| Compound | System | Functional | Remark | Result |
|---|---|---|---|---|
| As dangling bond (backed by two Ga and one In) with O in place of the As near the interface of Al2O3 on In0.5Ga0.5As(110) | 1.0 Å into the In0.5Ga0.5As from interface 2, the lower (110) face of In0.5Ga0.5As against Al2O3 | HSE | one site in one model; the defect moves or rebonds away from this site | M_tot (spin) for charge state -1 1 Bohr magnetons; closest-neighbor bond length of the O atom, to Ga, charge state -1 1.888 Å; atomic charge of O in the intrinsic atomic orbital basis, charge state -1 -0.81 e; peak single-atom spin from Hirshfeld population analysis, on In, in the -1 charge state 0.35 Bohr magnetons |
| a C vacancy near the interface of SiO2 on 4H-SiC(1-100) | 0.2 Å into the 4H-SiC from interface 2, at a site bonded to 1 O + 3 Si | HSE | one site in one model; the defect moves or rebonds away from this site | M_tot (spin) for charge state +1 1 Bohr magnetons; d_min(O-Si) across the vacancy, q = +1 1.79 Å; peak single-atom spin from Hirshfeld population analysis, on C, in the +1 charge state 0.54 Bohr magnetons |
| interstitial Si near the interface of HfO2/SiO2 on Si(001) | 1.3 Å into the amorphous HfO2 from interface 2, the first interface of SiO2 with HfO2, bonded to 1 Hf + 3 O at charge +2, bonded to 3 O + 1 Si at charge 0 | HSE | one site in one model | M_tot (spin) for charge state 0 0.00 Bohr magnetons; closest-neighbor bond length of the Si atom, to O, charge state 0 1.733 Å; atomic charge of Si in the intrinsic atomic orbital basis, charge state 0 0.62 e |
| Si on Hf's site near the interface of amorphous HfO2 on amorphous InGaZn4O7 | 2.5 Å into the amorphous HfO2 from interface 1, at a site bonded to 7 O | HSE | one site in one model | M_tot (spin) for charge state 0 0.00 Bohr magnetons; closest-neighbor bond length of the Si atom, to O, charge state 0 1.605 Å; atomic charge of Si in the intrinsic atomic orbital basis, charge state 0 1.69 e |
| Nb on Hf's site near the interface of amorphous HfO2 on amorphous SiO2 | 0.2 Å into the amorphous HfO2 from interface 2, at a site bonded to 7 O | HSE | one site in one model | M_tot (spin) for charge state -4 1 Bohr magnetons; closest-neighbor bond length of the Nb atom, to O, charge state -4 2.118 Å; atomic charge of Nb in the intrinsic atomic orbital basis, charge state -4 0.83 e; peak single-atom spin from Hirshfeld population analysis, on Nb, in the -4 charge state 0.77 Bohr magnetons |
| zinc on the silicon site near the interface of a-SiO2 on a-InGaZnO4 | 1.0 Å into the amorphous SiO2 from interface 1, at a site bonded to 4 O | HSE | one site in one model | M_tot (spin) for charge state -2 0.00 Bohr magnetons; closest-neighbor bond length of the Zn atom, to O, charge state -2 1.847 Å; atomic charge of Zn in the intrinsic atomic orbital basis, charge state -2 1.51 e |
| Ga vacancy near the interface of SiO2 on the polar faces of GaN | 3.3 Å into the GaN from interface 1, the Ga face, (0001), of GaN against SiO2, at a site bonded to 4 N | HSE | one site in one model; the defect moves or rebonds away from this site | M_tot (spin) for charge state +2 1 Bohr magnetons; R_min(N-N) across the vacancy (charge +2) 1.44 Å; peak single-atom spin from Hirshfeld population analysis, on N, in the +2 charge state 0.61 Bohr magnetons |
| O-deficient site (V_O) with added F close to the a-La2O3/a-SiO2 interface | 3.1 Å into the amorphous La2O3 from interface 1 | HSE | one site in one model | M_tot (spin) for charge state +1 0.00 Bohr magnetons; closest-neighbor bond length of the F atom, to La, charge state +1 2.338 Å; atomic charge of F in the intrinsic atomic orbital basis, charge state +1 -0.50 e |